First-principles data

With r²SCAN, we obtain for H migration by the interstitial mechanism in TiAl (P4/mmm) (at the highest saddle for diffusion in three dimensions, H next to 2 Al and 1 Ti) (remark: run without spin, though r2SCAN would give the crystal moments) a vibrational energy ħω of H in the fixed host (lower of two modes across the path) of 158 meV and a vibrational energy ħω of H in the fixed host (higher of two modes across the path) of 189 meV.